First-principles data

1. LaRuPdSi2 (space group I-4m2), (100) surface, 12.3 Å film: HSE06 DOS within ~0.2 eV of EF 0.295 states/eV per atom
2. CTi3 (space group Immm): r²SCAN DOS within ~0.2 eV of EF 0.865 states/eV per atom, Fermi-surface average of vF 2.513 10⁵ m/s
3. La4ZnAl2 (space group R-3m), (10-11) surface, 8.9 Å film: PBEsol DOS within ~0.2 eV of EF 0.923 states/eV per atom
4. Ga2LaY (space group P4/mmm): r2SCAN+SOC DOS within ~0.2 eV of EF 0.490 states/eV per atom, Fermi-surface average of vF 4.625 10⁵ m/s
5. MoNbW, (110) film, ~8 Å thick ({10-10} of the parent hexagonal lattice): r²SCAN DOS within ~0.2 eV of EF 0.813 states/eV per atom
6. Au3Ag2Sn2 (space group C2/m), (110) surface, 7.6 Å film: r²SCAN (remark: doubtful: the cells may differ in a second way, such as a distortion that only some of them made, so their differences needn't come from the stated change) DOS within ~0.2 eV of EF 0.297 states/eV per atom
7. Ag4Au3 (space group Immm), (010) surface plane, 8.2 Å thick: HSE06 DOS within ~0.2 eV of EF 0.249 states/eV per atom
8. NbNi (space group P4/mmm), (110) surface plane, 9.6 Å thick: PBEsol DOS within ~0.2 eV of EF 1.054 states/eV per atom
9. C3Nb3Zr (space group R3m): HISS DOS within ~0.2 eV of EF 0.589 states/eV per atom
10. Ga2MgTi2 (space group P4/mbm), (100) surface plane, 10.4 Å thick: r2SCAN+rVV10 DOS within ~0.2 eV of EF 0.808 states/eV per atom
11. AgNi2Si (space group P4/mmm), (110) surface plane, 5.8 Å thick: HSE06 DOS within ~0.2 eV of EF 0.314 states/eV per atom
12. CHfN2Zr2 (space group I4/mmm), (110) surface plane, 9.1 Å thick: r2SCAN+D3(BJ) DOS within ~0.2 eV of EF 0.204 states/eV per atom